DFT results

I-42m Cu2ZnGeS4(001) on Cmcm Ta3N5(110) by r²SCAN+rVV10 with HSE06 band edges => VBO (Cu2ZnGeS4 relative to Ta3N5) 1.20 eV, CBO (Cu2ZnGeS4 relative to Ta3N5) 0.627 eV
film of β-SiB3(110) on orthorhombic Sb2Se3(100) by r²SCAN+rVV10 with HSE06 band edges => VBO (SiB3 relative to Sb2Se3) -0.385 eV, CBO (SiB3 relative to Sb2Se3) 0.463 eV
film of rhombohedral KTbS2(10-14) on cubic InP(110) by r²SCAN+rVV10 with HSE06 band edges (remark: 4f levels left out) => VBO (KTbS2 relative to InP) -1.32 eV, CBO (KTbS2 relative to InP) 0.442 eV
film of orthorhombic Sr3As4(110) on cubic BaZrO3(100) by r²SCAN+rVV10 with HSE06 band edges => VBO (Sr3As4 relative to BaZrO3) 2.94 eV, CBO (Sr3As4 relative to BaZrO3) -0.612 eV
film of hexagonal GaN(10-10) on orthorhombic RuAs2(001), coincidence cell 2 by r²SCAN+rVV10 with HSE06 band edges => VBO (GaN relative to RuAs2) -1.64 eV, CBO (GaN relative to RuAs2) 0.560 eV
C2/m Zn2V2O7(110) on R3m MoS2(0001) by r²SCAN+rVV10 with HSE06 band edges => VBO (Zn2V2O7 relative to MoS2) -2.43 eV, CBO (Zn2V2O7 relative to MoS2) -0.388 eV
film of cubic ZnSe(110) on tetragonal BaTiO3(110), coincidence cell 3 by r²SCAN+rVV10 with HSE06 band edges => VBO (ZnSe relative to BaTiO3) 1.75 eV, CBO (ZnSe relative to BaTiO3) 0.812 eV
film of orthorhombic GeS(001) on orthorhombic BiVO4(010) by r²SCAN+rVV10 with HSE06 band edges => VBO (GeS relative to BiVO4) 2.66 eV, CBO (GeS relative to BiVO4) 0.797 eV
film of orthorhombic BaI2(100) on trigonal SrSb2O6(10-12) by r²SCAN+rVV10 with HSE06 band edges => VBO (BaI2 relative to SrSb2O6) 3.63 eV, CBO (BaI2 relative to SrSb2O6) 2.67 eV
film of rhombohedral B(10-11) on β-Lu2Si2O7(010) by r²SCAN+rVV10 with HSE06 band edges => VBO (B relative to Lu2Si2O7) 4.14 eV, CBO (B relative to Lu2Si2O7) -0.529 eV
film of trigonal La2O3(0001) on antifluorite Mg2Si(111) by r²SCAN+rVV10 with HSE06 band edges => VBO (La2O3 relative to Mg2Si) -3.50 eV, CBO (La2O3 relative to Mg2Si) 1.23 eV
film of orthorhombic Ca2SnO4(111) on tetragonal GeO2(101), coincidence cell 2 by r²SCAN+rVV10 with HSE06 band edges => VBO (Ca2SnO4 relative to GeO2) -0.0123 eV, CBO (Ca2SnO4 relative to GeO2) 0.713 eV